At the r2SCAN meta-GGA level, Ca13Pb2Ti15Tc2O48 (P1) shows a ρ of 4.79 g/cm^3, an energy above the convex hull of competing phases of 43 meV per atom and a cohesive energy of the solid of 6.32 eV atom⁻¹. At the HSE06 hybrid DFT level, Mg$_{2}$InTaO$_{6}$ (R3, rhombohedral) shows a calculated direct gap E$_{g}$^dir of 5.64 eV. According to r2SCAN meta-GGA, a (001) slab of Cr$_{2}$AuB$_{2}$ (I-4m2, tetragonal) has a WF of 5.06 eV. At the r2SCAN meta-GGA level, a (001) slab of Al$_{3}$BC (Pnma, orthorhombic) shows an E$_{surf}$ of 1.74 J m⁻². At the r2SCAN meta-GGA level, BaCaPd$_{4}$Si$_{4}$ (Pmma, orthorhombic) shows a bulk elastic modulus of 86 GPa. According to r2SCAN meta-GGA, Nb$_{8}$Rh$_{8}$GaGe$_{7}$ (F-43m, cubic) has a mean atomic volume of 17.5 Å³/atom. According to HSEsol, La$_{15}$AuO$_{24}$ (I4/m, tetragonal) has an enthalpy of formation of -3.37 eV atom⁻¹. At the r2SCAN+rVV10 level, a (001) slab of BiAsSe (Pnma, orthorhombic) shows an E$_{surf}$ of 0.56 J m⁻².